DFT results

Task: estimate the HISS result for Zn on the Si site in α-quartz silicon(IV) oxide (overall spin moment 1 μB when the defect charge is -1, 0 μB when it is -2) (remark: this method missed its lab check).
Answer: (2−/1−) level relative to the valence band maximum 3.85 eV and (2−/1−) level's depth below the conduction band minimum 5.12 eV

Task: estimate the r2SCAN-D4/SMD//B3LYP-D4 with no outer waters and a literature proton hydration energy result for the aqueous equilibrium [Ru(NH3)3(H2O)3]³⁺ ⇌ [Ru(NH3)3(OH)(H2O)2]²⁺ + H⁺ (remark: the same calculation in ωB97M-V/SMD missed its lab check; the method's mean absolute error on like measurements is 4.0 log units).
Answer: acid dissociation constant (pKa) at 25 °C -3.9

Task: estimate the HSE06 on r2SCAN geometries result for an extra Tl atom in amorphous Si3N4 (Fermi level at mid-gap) (remark: not checked against measurements; a learned potential made the glass; the guest binds to a flaw of the glass in some cells).
Answer: q of the most stable charge state 1 e

Task: estimate the DFT-r2SCAN result for a Ga atom (neighbours O at 1.80, 1.81, 1.85 and 1.85 Å; nearest metal Ga at 3.02 Å; 4.53 Å from the defect) at an O vacancy (charge +1; the missing O was bonded to 3 Ga; nearest metals Ga at 1.7 Å, Ga at 1.9 Å, Ga at 2.4 Å, Ga at 3.3 Å and Ga at 3.6 Å) in glassy Ga2O3 (remark: not checked against measurements; a learned potential made the glass; this method's Ga and In couplings were 30 to 70% too small in two measured radicals; the isotropic part lacks core polarization; this form is never the stable one in HSE06).
Answer: isotropic hyperfine coupling a_iso of gallium-69 77.5 MHz, smallest-magnitude principal value of the ⁶⁹Ga hyperfine tensor 74.2 MHz, intermediate-magnitude principal value of the ⁶⁹Ga hyperfine tensor 74.5 MHz and principal ⁶⁹Ga hyperfine coupling constant of largest magnitude 83.9 MHz